DFT results

HgGeSe in P3m1, conduction electrons
functional: r2SCAN+SOC
remark: The undoped crystal's own electrons and holes change the coefficient by 10 μV/K or more up to 10¹⁹ per cm³ at 300 K, up to 10¹⁹ at 600 K and up to 10²⁰ at 900 K, and the second set's often at heavier doping and lower temperature too. Those values hang on the gap, and on giving electrons and holes the same relaxation time. r2SCAN usually makes a gap too narrow. HSE06 gives these bands a gap of 0.20 eV
Seebeck coefficient at 900 K and a carrier concentration of 1e+18 cm⁻³: -51 μV K⁻¹
Seebeck coefficient at 900 K and a carrier concentration of 1e+19 cm⁻³: -72 μV K⁻¹
Seebeck coefficient at 900 K and a carrier concentration of 1e+20 cm⁻³: -161 μV K⁻¹
Seebeck coefficient at 900 K and a carrier concentration of 1e+21 cm⁻³: -88 μV K⁻¹

skutterudite CoSb₃, conduction electrons
functional: r2SCAN+SOC
remark: The undoped crystal's own electrons and holes change the coefficient by 10 μV/K or more up to 10¹⁹ per cm³ at 600 K and up to 10²⁰ at 900 K, and the second set's often at heavier doping and lower temperature too. Those values, of which some even have their sign reversed, hang on the gap, and on giving electrons and holes the same relaxation time. HSE06 gives these bands a gap of 0.65 eV
Seebeck coefficient at 900 K and a carrier concentration of 1e+18 cm⁻³: 103 μV K⁻¹
Seebeck coefficient at 900 K and a carrier concentration of 1e+19 cm⁻³: -95 μV K⁻¹
Seebeck coefficient at 900 K and a carrier concentration of 1e+20 cm⁻³: -378 μV K⁻¹
Seebeck coefficient at 900 K and a carrier concentration of 1e+21 cm⁻³: -203 μV K⁻¹

GeSe₂O₆ in P2₁/c, conduction electrons
functional: HSE06+SOC
Seebeck coefficient at 900 K and a carrier concentration of 1e+18 cm⁻³: -645 μV K⁻¹
Seebeck coefficient at 900 K and a carrier concentration of 1e+19 cm⁻³: -447 μV K⁻¹
Seebeck coefficient at 900 K and a carrier concentration of 1e+20 cm⁻³: -256 μV K⁻¹
Seebeck coefficient at 900 K and a carrier concentration of 1e+21 cm⁻³: -108 μV K⁻¹

BeZn₃S₄ in I4̄2m, conduction electrons
functional: HSE06+SOC
Seebeck coefficient at 900 K and a carrier concentration of 1e+18 cm⁻³: -491 μV K⁻¹
Seebeck coefficient at 900 K and a carrier concentration of 1e+19 cm⁻³: -301 μV K⁻¹
Seebeck coefficient at 900 K and a carrier concentration of 1e+20 cm⁻³: -165 μV K⁻¹

CdHgTe₂ in I4̄2d, conduction electrons
functional: HSE06+SOC
Seebeck coefficient at 900 K and a carrier concentration of 1e+18 cm⁻³: -236 μV K⁻¹
Seebeck coefficient at 900 K and a carrier concentration of 1e+19 cm⁻³: -123 μV K⁻¹

FePSe in P2₁/c, holes
functional: r2SCAN+SOC
remark: The undoped crystal's own electrons and holes change the coefficient by 10 μV/K or more up to 10¹⁹ per cm³ at 900 K, and the second set's often at heavier doping and lower temperature too. Those values, of which some even have their sign reversed, hang on the gap, and on giving electrons and holes the same relaxation time. r2SCAN usually makes a gap too narrow
Seebeck coefficient at 900 K and a carrier concentration of 1e+18 cm⁻³: -68 μV K⁻¹
Seebeck coefficient at 900 K and a carrier concentration of 1e+19 cm⁻³: 584 μV K⁻¹
Seebeck coefficient at 900 K and a carrier concentration of 1e+20 cm⁻³: 473 μV K⁻¹
Seebeck coefficient at 900 K and a carrier concentration of 1e+21 cm⁻³: 275 μV K⁻¹

HfCu₄S₄ in I4̄2m, conduction electrons
functional: r2SCAN+SOC
Seebeck coefficient at 900 K and a carrier concentration of 1e+18 cm⁻³: -671 μV K⁻¹
Seebeck coefficient at 900 K and a carrier concentration of 1e+19 cm⁻³: -474 μV K⁻¹
Seebeck coefficient at 900 K and a carrier concentration of 1e+20 cm⁻³: -281 μV K⁻¹
Seebeck coefficient at 900 K and a carrier concentration of 1e+21 cm⁻³: -125 μV K⁻¹

antiperovskite BiSr₃N, conduction electrons
functional: r2SCAN+SOC
remark: The undoped crystal's own electrons and holes change the coefficient by 10 μV/K or more up to 10¹⁸ per cm³ at 600 K and up to 10¹⁹ at 900 K, and the second set's often at heavier doping and lower temperature too. Those values hang on the gap, and on giving electrons and holes the same relaxation time. r2SCAN usually makes a gap too narrow. HSE06 gives these bands a gap of 0.58 eV
Seebeck coefficient at 900 K and a carrier concentration of 1e+18 cm⁻³: -43 μV K⁻¹
Seebeck coefficient at 900 K and a carrier concentration of 1e+19 cm⁻³: -258 μV K⁻¹
Seebeck coefficient at 900 K and a carrier concentration of 1e+20 cm⁻³: -184 μV K⁻¹